Simulation summary

Q: What does PET-OMat, by classical dynamics at 300 K give for monoclinic Sc3B4C (C2/m, No. 12) (temperature: 2400)?
A: The coefficient of linear thermal expansion (CLTE) at 300 K from MD simulations using a universal machine-learning potential is 10.1 10⁻⁶/K.